Computed values

* Ca₅Ag₄Zn, (101) slab, approximately 7 Å thick, {510} in cubic notation, with copper replacing the outermost silver: r2SCAN work function Φ 3.16 eV
* CaRhP(001) (P2₁3), 6.1 Å thick film: PBEsol work function Φ 3.59 eV
* MgInBi(110) (F4̄3m), 12.4 Å thick film: HSEsol (remark: doubtful) work function Φ 3.90 eV
* NiAuSn2 (Pmmn), (010) surface, 9.0 Å film: HSE06 work function Φ 4.56 eV
* Nb3Rh (Fm-3m), (110) surface, 9.0 Å film: HISS+SOC work function Φ 4.57 eV
* ZrTiMo₂C₄(010) (C2/m), 6.2 Å thick film: LDA work function Φ 4.16 eV
* CaAg₂In(110) (Fm3̄m), 7.3 Å thick film: r2SCAN work function Φ 3.53 eV
* ScPdP (Pnma), (001) surface, 14.9 Å film: BLYP work function Φ 2.89 eV
* Nb₂Mo₂S₃Se₅ (Cm), nanosheet, 2-layer slab: rVV10 (remark: doubtful) work function Φ 5.77 eV
* K2NbCl2Br4 (C2/m), (001) surface, 11.8 Å film: r2SCAN work function Φ 4.24 eV
* SrNi4Sn2, (101) film, about 8 Å thick, with Pt for the outermost Ni: HISS work function Φ 3.89 eV
* Hf₅NbRh₄(110) (P4/mmm), 9.3 Å thick film: HSE06 work function Φ 4.13 eV
* Zr₂InN(112̄0) (R3̄m), 9.8 Å thick film: HSE12s work function Φ 3.30 eV
* Co₂Ga₂Sn(0001) (P3̄m1), 4.9 Å thick film: r2SCAN work function Φ 4.93 eV
* MoMn2Al, (110) film, about 8 Å thick, with In for the outermost Al: r2SCAN (remark: doubtful) work function Φ 4.50 eV
* TiAgAl₂(100) (I4̄m2), 9.7 Å thick film: HLE17 work function Φ 4.48 eV
* La₂RhAs₂(101̄0) (P6₃/mmc), 11.0 Å thick film: HSE12 work function Φ 3.18 eV
* ThSi2-type yttrium disilicide(110) (I4₁/amd), 13.8 Å thick film: rev-vdW-DF2 work function Φ 4.12 eV; vs measured: YSi2 (phase not stated): work function = 3.48 eV (thermionic emission)
* BaPt₂GeBi(010) (P2₁/m), 9.3 Å thick film: rMS-RPBEl work function Φ 3.31 eV
* V₆Ga₂C(101) (I4/mmm), 8.8 Å thick film: HSE06 work function Φ 4.30 eV
* Fe2Co2Al (R-3m), (0001) surface, 12.3 Å film: TM work function Φ 4.21 eV
* Mg₂ScCu(100) (I4/mmm), 4.5 Å thick film: PBEsol work function Φ 3.50 eV
* CaAuInGa(110) (C2/m), 8.2 Å thick film: SOGGA work function Φ 3.04 eV
* uranium nitride chloride(100) (P4/nmm), 11.4 Å thick film: PBEsol+SOC (remark: doubtful) work function Φ 3.15 eV
* Hf₂PtSi₂(100) (P4/mbm), 12.6 Å thick film: LDA work function Φ 3.65 eV
* LiTiTe2 (P-3m1), (11-20) surface, 9.7 Å film: BEEF-vdW work function Φ 4.67 eV
* Hf₅C₄N(100) (C2/m), 4.7 Å thick film: HSE06 work function Φ 4.34 eV
* V₂ZnN(112̄0) (R3̄m), 7.1 Å thick film: SG4 work function Φ 3.66 eV
* Ti₃SiC(001) (Pnma), 17.6 Å thick film: PBEsol work function Φ 4.03 eV
* IrCo₂Pt(112̄0) (R3̄m), 5.3 Å thick film: SOGGA work function Φ 4.89 eV
* VMo₂C₂(112̄0) (R3̄m), 5.9 Å thick film: HSE06 work function Φ 4.04 eV
* WGeAs (C2/m), (010) surface, 6.5 Å film: r2SCAN+SOC work function Φ 4.88 eV